DFT results

AgAuIn2 in P3m1, at 4 GPa
functional: r2SCAN
lattice constant a: 3.121 Å
lattice constant c: 9.532 Å
density: 11.04 g/cm³
mean distance to the nearest neighbour: 2.878 Å
shortest distance from In to its first shell of neighbours: 2.900 Å
longest distance from In to its first shell of neighbours: 3.282 Å

Ba5Mg in P4/mmm
functional: r2SCAN
density: 3.336 g/cm³
mean distance to the nearest neighbour: 4.102 Å
lattice constant a: 4.434 Å
lattice constant c: 18.00 Å
shortest distance from Mg to another atom: 3.770 Å

Ti3Pt3GeSi2 in Imm2
functional: TPSS
calculated band gap: 0.94 eV

BaBiCu2Sb in Pmmn
functional: r2SCAN
volume: 24.6 Å³/atom